- Mo1 O5 V1 (Cm, No. 8), (010) face, film thickness 9.3 Å: PBEsol work function 5.1 eV